formula	symmetry	method	onset of direct absorption at 1 per μm [eV]	calculated onset above band gap [eV]	onset of direct absorption at 10 per μm [eV]	direct absorption at 589 nm [per μm]	efficiency of an ideal solar cell 0.5 μm thick by direct absorption [%]
N<sub>2</sub>PRb	C2/c, #15	r2SCAN shifted to the HSE06 gap	6.06	1.42	6.91	0.00	0.0
Mg4ZnO4(OH)2	P-3m1	r2SCAN+rVV10 shifted to the HSE06 gap	5.74	0.53	6.24	0.00	0.0
CaC2	R-3m	r2SCAN shifted to the HSE06 gap	5.16	1.10	5.23	0.00	0.0
AlGeO<sub>3</sub>	P-31m, #162	r2SCAN shifted to the HSE06 gap	5.07	0.03	6.01	0.00	0.0
NiO<sub>24</sub>P<sub>6</sub>Ti<sub>4</sub>	R-3, #148	r2SCAN+U shifted to the HSE06 gap	4.55	0.21	4.72	0.00	0.0
CsSn2MoF8	P-1	r2SCAN+U shifted to the HSE06 gap	3.52	0.16	3.59	0.00	1.1
BaSr2V2O8	R-3m	r2SCAN shifted to the HSE06 gap	5.47	0.15	5.51	0.00	0.0
F<sub>4</sub>SW	Pca2<sub>1</sub>, #29	r2SCAN+U+rVV10 shifted to the HSE06 gap	4.20	0.02	4.26	0.00	0.0
6H hexagonal perovskite Ba<sub>3</sub>O<sub>9</sub>SrTa<sub>2</sub>	-	r2SCAN shifted to the HSE06 gap	5.84	0.12	6.43	0.00	0.0
Mn3CrP6Te2O24	P1	r2SCAN+U shifted to the HSE06 gap	3.13	0.51	5.72	0.00	1.8
potassium indium tungsten oxide K<sub>3</sub>InW<sub>2</sub>O<sub>9</sub>	P-3m1, #164	r2SCAN shifted to the HSE06 gap	3.94	0.31	4.63	0.00	0.1
Cs2SiSe3	C2/m	r2SCAN+rVV10 shifted to the HSE06 gap	3.58	0.42	4.14	0.00	1.0
gamma-N<sub>5</sub>P<sub>3</sub>	-	r2SCAN shifted to the HSE06 gap	4.88	0.75	5.79	0.00	0.0
nickel indium tin oxide NiIn<sub>2</sub>SnO<sub>6</sub>	R3, #146	r2SCAN+U shifted to the HSE06 gap	3.53	0.69	4.32	0.00	1.7
LiBiCu2F8	I422	r2SCAN shifted to the HSE06 gap	5.03	0.20	5.15	0.00	0.0
strontium palladium fluoride Sr<sub>2</sub>PdF<sub>6</sub>	Cmce, #64	r2SCAN shifted to the HSE06 gap	4.37	0.43	7.08	0.00	0.0
barium cobalt chromium oxide BaCoCr<sub>2</sub>O<sub>8</sub>	C2/m, #12	r2SCAN+U shifted to the HSE06 gap	2.99	0.43	3.22	0.00	4.2
C<sub>15</sub>H<sub>13</sub>ClNO<sub>2</sub>PSe	P-1, #2	r2SCAN+rVV10 shifted to the HSE06 gap	3.83	0.00	4.16	0.00	0.2
BrInO<sub>8</sub>S<sub>2</sub>	C2/m, #12	r2SCAN shifted to the HSE06 gap	5.43	1.47	5.56	0.00	0.0
Fe<sub>3</sub>O<sub>3</sub>S<sub>2</sub>Sr<sub>2</sub>	Pbam, #55	r2SCAN shifted to the HSE06 gap	3.12	0.03	3.14	0.00	3.3
(NH<sub>4</sub>)<sub>2</sub>CuBr<sub>4</sub>·2H<sub>2</sub>O	P4<sub>2</sub>/mnm, #136	r2SCAN+rVV10 shifted to the HSE06 gap	3.07	0.25	3.49	0.00	3.4
Ca<sub>3</sub>K<sub>2</sub>O<sub>10</sub>Si<sub>3</sub>	P-1, #2	r2SCAN shifted to the HSE06 gap	6.87	1.01	7.81	0.00	0.0
barium hafnium tungsten nitride BaHfWN<sub>4</sub>	P2<sub>1</sub>/m, #11	r2SCAN shifted to the HSE06 gap	3.06	0.03	3.88	0.00	3.2
PdSe2O5	C2/c	r2SCAN+rVV10 shifted to the HSE06 gap	3.45	0.60	4.75	0.00	1.4